Computed values

Al3 Ni2 Rh1 (space group P4/mmm, tetragonal)
functional: PET-OMat-S (machine-learned potential)
formation energy per atom: -0.8 eV/atom